Simulation summary

Formula & Symmetry & Case & Functional & Hole mass (harmonic mean over directions) [m_e] & Energy relative to the unstrained cell [meV/atom] & Uniaxial stress, positive in tension [GPa] & expt. \\
\hline
wurtzite ZnSe & P63mc & -3% uniaxial strain along [11-20] & DFT (r2SCAN) & 0.338 & 5.443 & -2.580 & unstrained ZnSe (zincblende, F-43m): hole mass 0.6 m_e \\